Simulation summary

crystal, space group, functional, E_f [eV/atom]
LiScH2O, P-6m2, DFT (r2SCAN), -1.54
Zr2Ni2InSb, P-4m2, r2SCAN+rVV10, -0.72
Cs2Te3, Cmc21, r2SCAN+rVV10, -0.92
Ag3IBr3Cl, C2/m, r2SCAN+rVV10, -0.36